Calculated properties

crystal & symmetry & case & functional & remark & result \\
\hline
Os2Al3 & No. 139 & unsupported nanowire of diameter 1.18 nm with its axis along [110], made, 35 atoms/cell, cell formula Al21Os14 & PBEsol on rescaled r²SCAN geometries & this method missed its lab check on elements' work functions; partly reconstructed from the ideal cut & workfunction ϕ 4.32 eV \\
gaseous Mg(vinyl)2 & - & name: divinylmagnesium & binary-encounter-Bethe (BEB) theory on G0W0 levels//ωB97X-D3(BJ) & not checked against measurements & electron energy at the peak of the ionisation cross section 64 eV \\
single Pd adatom at a close-packed step on vicinal V(110) & - & - & transition-state theory on r²SCAN+rVV10 with PBEsol's prefactor & this method missed its lab check on barriers; the prefactor is assumed, and may be tenfold off & single-path rate of adatom descent at the step via atomic exchange at 25 °C 1.4e+08 s⁻¹; single-path rate of adatom descent at the step via atomic exchange at 100 °C 9.3e+08 s⁻¹; single-path rate of adatom descent at the step via atomic exchange at 250 °C 8e+09 s⁻¹; single-path rate of adatom descent at the step via atomic exchange at 400 °C 2.6e+10 s⁻¹ \\
Si2N2O & Cmc21 & B on Si's site next to C on N's site, charge -1, spin 1/2, about C1 symmetry, nucleus: Si with 1 O at 1.63 Å and 3 N at 1.70 to 1.74 Å, 4.2 Å from the atom with the most spin & HSE06 & - & Voronoi spin population of the atom 0.003 electrons; local s-channel spin population (PAW-sphere projection) 0.001 electrons; integrated p spin density inside the atomic PAW sphere 0.001 electrons \\
indium zinc oxide (amorphous, 1 In per 2 Zn) & - & metal with the most spin at an O vacancy holding one H (charge 0; with one electron trapped on metals) & LAK on r²SCAN geometries & not checked against measurements; a learned potential made the glass; the isotropic part lacks core polarization; such forms are almost never the stable ones; some sites may ionize in a larger cell & mean ¹¹⁵In Fermi-contact coupling over 6 sites that are In 2649 MHz; Fermi-contact term of the ¹¹⁵In hyperfine interaction (lowest value among 6 sites where that atom is In) 1456 MHz; Fermi-contact term of the ¹¹⁵In hyperfine interaction (highest value among 6 sites where that atom is In) 5873 MHz; 1σ of the isotropic ¹¹⁵In HFC over 6 sites where that metal is In 1642 MHz \\
8-formula-unit BaZrO3 perovskite supercell with 1 Si substituted for Zr & - & stress-free cell, P1, pseudocubic setting with a ≤ b ≤ c & PBEsol & not checked against measurements; its symmetry isn't settled & a-axis lattice constant 4.128 angstrom; unit-cell edge length b 4.135 angstrom; lattice constant c 4.136 angstrom; volume per f.u. 70.59 Å3; average inter-octahedral bond angle at the shared anions 173.0 degrees \\
Zr(CH3O)(MeCp) adsorbed on Si-terminated ZrSi2(021) (axes c < a < b) & - & - & rev-vdW-DF2 & - & minimum adsorbate–surface Zr–Si distance 2.61 angstrom; shortest Zr-Zr bond length at the adsorbate/surface interface 3.23 angstrom; minimum adsorbate–surface O–Zr distance 2.25 angstrom; d_max(Zr-C) within the adsorbate 2.56 angstrom; longest C-C bond length in the adsorbate 1.50 angstrom; Zr–O bond length in the adsorbate 2.10 angstrom \\
NaCl-type GaN with 12.5% Be and 12.5% Hf substitution on the cation sublattice & - & zero external stress, random alloy modelled by one Ga36Be6Hf6N48 SQS & r²SCAN+rVV10 & - & effective number of nearest neighbors of Ga 5.7; mean bond length around Ga 2.102 angstrom; effective number of nearest neighbors of Hf 5.8; mean bond length around Hf 2.170 angstrom; effective number of nearest neighbors of Be 3.0; mean bond length around Be 1.709 angstrom \\
amorphous form of ZrF4 & - & reaction Zr* + 4 F* + SiBr4(g) → Zr vacancy + ZrF3Br(g) + SiFBr3(g) at a top Zr atom (originally bonded to 6 F), 1.39 nm² slab cell & rev-vdW-DF2//r²SCAN+rVV10 & r2SCAN+rVV10 missed its lab check on which materials etch; one site of one small amorphous model & total reaction energy per atom removed 2.14 eV \\
low-density amorphous InGaZnO4 (4.75 g/cm³) & - & O atom (neighbours Ga at 1.83 Å (which has 4 O), Zn at 1.90 Å (3 O), In at 2.10 Å (5 O); 2.88 Å from the defect) at an O vacancy (charge +2; the missing O was bonded to 2 Ga and 1 Zn; nearest metals Ga at 2.5 Å, Ga at 2.9 Å, Zn at 3.0 Å, Ga at 3.6 Å and In at 3.8 Å), broadened by 1 eV, energy scale aligned to the experimental peak of ZnO & r²SCAN with a full core hole & such values missed their lab check; a learned potential made the glass & onset energy of the oxygen K-edge NEXAFS spectrum at the 0.25 Mb level 532.33 eV; centre of gravity of the oxygen K-edge X-ray absorption spectrum over 528–548 eV 538.52 eV; oxygen K-edge absorption peak energy (1st of 3 peaks) 534.3 eV; photon energy of O K-edge absorption peak 2 of 3 539.2 eV; O K-edge XANES peak position (peak 3 of 3) 543.5 eV \\
bixbyite In2O3 & Ia-3 & Tc on In's site, charge +1, spin 3/2, on the In site with 6 O at a mean 2.18 Å, about S6 symmetry & PBEsol on HSE06 geometries & - & total indium spin population 0.13 electrons; total oxygen spin population 0.63 electrons; total technetium spin population 2.24 electrons \\
unsaturated bond on a Ge atom bonded to three O atoms, close to the interface of GeO2 on Ge(001) & - & 3.7 Å into the amorphous GeO2 from interface 2, total charge 0, reaction: Ge• + H2O → Ge-OH + H & HSE06 + transition-state theory with a kT/h prefactor & one path at one site in one model; the released atom ends up bonded, not free; the reactants have a lower arrangement; not checked against measurements & base-10 logarithm of the zero-point-corrected forward rate in s⁻¹ at 125 °C -6.1; base-10 logarithm of the zero-point-corrected forward rate in s⁻¹ at 400 °C 1.9 \\
diamond cubic elemental silicon & No. 227 & rhenium interstitial, charge 0, spin 1/2, about D2 symmetry, nucleus: Si with 4 Si at 2.35 to 2.39 Å and 1 Re at 2.72 Å, 2.72 Å from the atom with the most spin, mean of 2 alike, the lower in axial coupling's size of 2 such & PBEsol on HSE06 geometries & not a gapped ground state in this method & Voronoi spin population of the atom 0.010 electrons \\
H-terminated Ge(111) (one H per surface Ge atom) & - & etch step (*Ge)GeH2(OH) + HF(g) → *GeH + GeH2F(OH)(g) (HF breaking the last Ge-Ge back bond), A_cell = 1.25 nm² & HSE06-D3(BJ)//r²SCAN+rVV10 & its k-points omit Γ, so the gap may be too wide & E_LUMO − E_vac of the slab (after the step, any gaseous product desorbed) -3.05 eV \\
rutile TiO2 & P42/mnm & Pd on Ti's site, net spin 2 μB at charge +2 and 1 μB at charge +1 & DD-r²SCAN & the same atoms are lower as another defect; depends on the cell's size; such values missed their lab check & effective harmonic phonon energy of the q = +2 potential energy curve in the +2/+1 configuration coordinate diagram 25 meV; ΔE_rel at q = +1, initial geometry q = +2 1.01 eV; Huang–Rhys factor in charge state +1, starting from the geometry of charge state +2 30; effective harmonic phonon energy of the q = +1 potential energy curve in the +2/+1 configuration coordinate diagram 27 meV; luminescence band width at 0 K for capture of an electron by the defect with charge +2 0.47 eV \\
bond-breaking step CH3CH(CH3)OH* → CH3CH(CH3)O* + hydrogen adatom on ruthenium (0001) with a preadsorbed CH2CHCH2 density of 2.9 nm⁻² & - & slab cell with a surface area of 1.02 nm² & optB88-vdW//rev-vdW-DF2 & the same calculation in rev-vdW-DF2 missed its lab check on clean surfaces' barriers; it binds differently on the clean surface & difference in gas-referenced transition-state energy between the covered and clean surfaces (covered − clean) -0.06 eV \\
monoclinic ZrO2 & P21/c & As on O's site, on the O site with 3 Zr neighbours at a mean 2.09 Å, net spin 0 μB at charge +5 and 1 μB at charge +4, in a metastable form at charge +4 & HISS & it has rearranged away from the named sites; one charge is never the lowest (negative U); such barriers missed their lab check, and real ones can be far lower & Marcus electron-capture barrier, q = +5 0.42 eV \\
a-SiO2 (4.1 Si-CH3/nm²) & - & C atom (in a molecule with no bond to the surface; bonded to H and 2 C; one of 4 alike) of intact adsorbed benzotriazole, areal coverage of 0.69 per square nanometer & r²SCAN ΔSCF on r²SCAN+rVV10 geometries & not checked against measurements; one small patch, and a learned potential made the glass & core-level C 1s binding-energy shift (relative to C bonded to H and 2 C in gaseous benzotriazole, a mean over 4 such atoms) -1.31 eV; initial-state part of the C 1s shift (relative to C bonded to H and 2 C in gaseous benzotriazole, a mean over 4 such atoms) -0.45 eV; final-state (screening) part of the C 1s shift (relative to C bonded to H and 2 C in gaseous benzotriazole, a mean over 4 such atoms) -0.86 eV \\
amorphous Ga2O3 & - & Ga atom (neighbours O at 1.84, 1.88 and 1.98 Å; H at 1.61 and 1.78 Å; nearest metal Ga at 3.06 Å; 1.58 Å from the defect) at an O vacancy holding two H (charge 0; as two H on metals; the missing O was bonded to 3 Ga; nearest metals Ga at 1.6 Å, Ga at 2.0 Å, Ga at 2.1 Å, Ga at 3.0 Å and Ga at 3.6 Å) & HSE06 on r²SCAN geometries & such values missed their lab check; a learned potential made the glass & C_Q (e²qQ/h) of ⁷¹Ga -15.0 MHz; η (EFG) 0.74 \\
TiSi2(131) surface step SiH3Br(ad) → SiH3(ad) + Br(ad) (Strukturbericht C54, Si/Ti-terminated, cell edges a < b < c) & - & - & optB88-vdW//rev-vdW-DF2 & not checked against measurements & reaction energy with each species adsorbed separately -1.11 eV \\
gaseous GaMe(NHtBu) & - & name: (tert-butylamido)(methyl)gallium & G0W0@ωB97X-D3(BJ)//ωB97X-D3(BJ) & not checked against measurements & vertical ionization energy from occupied level 7 (counted from the HOMO, degenerate levels as one) 13.0 eV; vertical ionization energy from occupied level 8 (counted from the HOMO, degenerate levels as one) 13.1 eV; vertical ionization energy from occupied level 9 (counted from the HOMO, degenerate levels as one) 13.3 eV; vertical ionization energy from occupied level 10 (counted from the HOMO, degenerate levels as one) 13.9 eV; vertical ionization energy from occupied level 11 (counted from the HOMO, degenerate levels as one) 14.4 eV; vertical ionization energy from occupied level 12 (counted from the HOMO, degenerate levels as one) 15.2 eV \\
interstitial Hf in amorphous Ir45Ta55 & - & largest interstitial voids as initial sites, relaxed, arithmetic mean over sites & r2SCAN & a learned potential made the glass & Bader charge of Hf at its equilibrium site 1.36 e; Bader volume of Hf at rest 13.1 Å3; magnetic moment of Hf at rest (not at a saddle point) 0 Bohr magnetons; equilibrium distance between Hf and the closest atom 2.56 angstrom \\
gas-phase ion-pair formation e⁻ + Cu(nacnac)(PF3) → Cu(PF3)⁻ + nacnac⁺ (rearranged) + e⁻ & - & nacnac: N,N'-dimethyl-2,4-pentanediiminato & r²SCAN-D4//ωB97X-D3(BJ) & not checked against measurements & reaction threshold energy from thermochemistry at 0 K 7.78 eV \\
B diffusion toward the bulk at the Rh(110) surface & - & starting at the energetically preferred surface site and ending at the preferred site in the first 2.15 Å below the surface, 1.6 B atoms/nm² & RPBE on rescaled rev-vdW-DF2 geometries & not checked against measurements & overall activation energy (no ZPE) 0.60 eV \\